1. Cu2GaAlO4 (No. 164): r2SCAN atomic volume 10.4 Å^3/atom